{"compound": "amorphous SiO2 with 4.1 OH groups/nm²", "system": "C atom (in C3H10N, which has no bond to the surface; bonded to 3 H and N; one of 3 alike) of reacted NMe3 (turned into C3H10N (with H from the slab, with no bond to the surface)), adsorption density 0.69 nm⁻²", "method": "r2SCAN on r2SCAN+rVV10 geometries", "remark": "one small patch, and a learned potential made the glass; the surface is metastable, as it has a lower form; other products may be lower", "ground-state partial charge on C from Bader analysis [e]": 0.24, "net Bader charge of the core-ionized carbon atom, core-hole charge included [e]": -0.79, "adsorbate's uptake of Bader electrons in response to core ionisation (overstates the charge transfer)": 0.07, "initial-state ΔBE(C 1s) range across like atoms (max − min) [eV]": 0.26}
{"compound": "adsorbate-free Ru (0001) facet", "system": "C atom (in C3H7Cl2Si; bonded to 3 H and C) of reacted Si(nPr)Cl3 (split into C3H7Cl2Si (on Ru) and Cl (on Ru)), adsorption density 0.99 nm⁻²", "method": "r2SCAN on r2SCAN+rVV10 geometries", "remark": "other products may be lower", "ground-state partial charge on C from Bader analysis [e]": 0.02}